Al–0.17% Y with a grain size of 80 nm and Σ5(310) grain boundaries | DFT (PBE) | segregation energy: -1.41 eV
ZrSi2-type LuGe<sub>2</sub> | DFT (r2SCAN) | formation energy: -0.59 eV/atom
Eu2Co2SiN (space group Immm) | DFT (r2SCAN) | density: 7.36 g/cm³ | energy above competing phases: 69 meV/atom | cohesive energy: 4.49 eV/atom | states at Fermi level: 1.01 per eV per atom
Li2PbCl6 (space group P-31m) | hybrid DFT (HSE06) | computed least direct gap: 2.73 eV
PtCa<sub>4</sub>O<sub>6</sub> (space group C2/m) | DFT (r2SCAN) | computed least direct gap: 2.20 eV
Sn<sub>2</sub>Cs<sub>2</sub>O<sub>3</sub> (space group Pmn2<sub>1</sub>) | r2SCAN+rVV10 | density: 4.94 g/cm³ | energy above competing phases: 15 meV/atom | cohesive energy: 4.05 eV/atom; vs experimental value: Sn2Cs2O3 (orthorhombic, Pnma): density = 4.84 g/cm³
BeLi<sub>2</sub>SiO<sub>4</sub> (space group I-4) | DFT (r2SCAN) | density: 2.72 g/cm³ | cohesive energy: 5.69 eV/atom; vs experimental value: BeLi2SiO4 (liberite, Pc): density = 2.688 g/cm³
chalcopyrite CuBSe2 (space group I-42d) | an optimally tuned hybrid (PBE-based) | tuned share of exact exchange at short range: 26.0 % | spread of the Wannier function that it's tuned on: 4.02 Å²
AgYBaTe<sub>3</sub> (space group Cmcm) | hybrid DFT (HSE06) | computed band gap: 1.36 eV
InAs on +1%-strained GaIn<sub>3</sub>PAs<sub>3</sub> (cation first) | HSE06 with PBE spin-orbit shift and PBE potential alignment (remark: positive if it keeps its carrier in the second material) | valence band offset: -0.134 eV | conduction band offset: -0.161 eV
Sc<sub>2</sub>CuTlSe<sub>4</sub> (space group R3m) | r2SCANh | formation energy: -1.42 eV/atom
Ra3In2O5I2 (space group I4/mmm), (001) surface | HSE06, with the vacuum from r2SCAN+rVV10 | ionisation energy by HSE06: 7.10 eV | electron affinity by HSE06 at the most stable face: 5.00 eV